DFT results

B1 MgO with 1 substitutional Be on the Mg sublattice per 16-formula-unit supercell, (111) film clamped to the lattice of TiN, space group Cm, pseudocubic axes a ≤ b ≤ c; r2SCAN+rVV10 (remark: not checked against measurements; includes local shifts around the defects); average polar displacement of Mg along a 0.018 Å; mean Mg polar displacement ⟨ub⟩ 0.019 Å; average polar displacement of Mg along c 0.019 Å; ionic dipole moment per unit volume from formal charges 12.2 μC/cm²
gas-phase dissociative ionization e⁻ + AsHMe2 → AsHMe + CH3⁺ + 2 e⁻; CCSD(T)//ωB97X-D3(BJ) (remark: not checked against measurements); thermochemical threshold at 0 K 12.49 eV
(0001)-oriented β-Si3N4 with surface concentrations of 6.0 × 10¹⁴ NH2/cm² and 6.0 × 10¹⁴ NH/cm², C atom (in C6H19HfN4; bonded to 2 H, N and C; one of 2 alike) of the adsorbed product of the step N-Hf(NEtMe)3* + N2H4 → N-Hf(NEtMe)2(NHNH2)* + HNEtMe (earlier: Hf(NEtMe)4 binds at N-H and loses NEtMe as HNEtMe), adsorbed at an areal density of 0.67/nm²; HSE06 ΔSCF on r2SCAN+rVV10 geometries (remark: its lab check passed, but had no case like this; the product may have lower forms); BE(C 1s) relative to E_vac of the surface prior to adsorption (single-line experimental calibration) 289.38 eV
monoclinic-phase HfO2(-111) without adsorbates, one impact of a neutral 25 eV Ar atom, incident along the normal, on a line that passes 0.83 Å from O 1.0 Å below the top and 1.46 Å from Hf 1.5 Å below the top, slab at 0 K, at the moment of the greatest force on the projectile; r2SCAN+rVV10 on r2SCAN geometries (remark: not checked against measurements; one trajectory, not a mean); relative potential energy (reference: substrate at rest, projectile far from the surface) 13.90 eV
the gas-phase dissociative ionization e⁻ + InF(NH2) → InF + NH2⁺ + 2 e⁻; ωB97M-V//ωB97X-D3(BJ) (remark: not checked against measurements); thermochemical threshold at 0 K 11.93 eV
vacant O site near the boundary between non-crystalline HfO2 and non-crystalline InGaZn4O7, 1.8 Å into the amorphous HfO2 from interface 1, total charge +2, reaction: H in the O vacancy + H on a nearby anion → the vacancy + H2; HSE06 hybrid DFT (remark: one path at one site in one model; may include a change elsewhere in the stack; the reactants have a lower arrangement; not checked against measurements); ΔE‡ (forward) 0.09 eV; energy of reaction (final minus initial state) -0.71 eV
amorphous In-Ga-Zn oxide (In:Ga:Zn = 4:2:3), Zn atom (bonded to 4 O at 1.94 to 2.00 Å), defect-free, quenched sample 5; r2SCAN with semicore states (remark: such values missed their lab check; a learned potential made the glass); C_Q(⁶⁷Zn) -16.8 MHz
F-terminated Si(100)-(2×1) (one F per dimer atom), Cl atom (in Cl3Hf; bonded to Hf; one of 3 alike) of reacted HfCl4 (split into Cl3FHf (with F from the slab, on F) and Cl (on Si)), adsorbed at an areal density of 0.85/nm²; r2SCAN on r2SCAN+rVV10 geometries (remark: other products may be lower); Bader charge on Cl in the ground state -0.57 e; net Bader charge of the core-ionized chlorine atom, core-hole charge included 0.13 e; change in adsorbate Bader electron population from the ground state to the core-hole state (overestimates electron transfer) 0.17; range (max − min) of Cl 2p3/2 shifts over like atoms in the initial-state approximation 0.15 eV